Simulation summary

Q: What does PBE give for an isolated sheet of InSbTe3 (+1.5% biaxial strain in its plane)?
A: The nearest-neighbor distance averaged over all atoms is 2.994 Å, the geometric thickness (center to center of the outermost atoms) is 7.139 Å, the min. Te–1NN distance is 2.950 Å and the largest Te–ligand distance in the first coordination shell is 3.263 Å.